Computed values

According to DFT-r2SCAN, orthorhombic CaMgF4 in Cmc2_1, #36 (remark: doubtful: it includes the strain energy of another functional's geometry) has a ΔE relative to Pmn21 of -65.79 meV atom⁻¹.